PET-OMAD-S (machine-learned potential) run on tetragonal BeCdSe2 in I-42d finished: volume = 22 Å³ per atom
MS-B86bl run on HfSe3 in P21/m, -1.5% biaxial strain in the (001) plane, other dimensions held finished: calculated smallest direct gap = 0.587 eV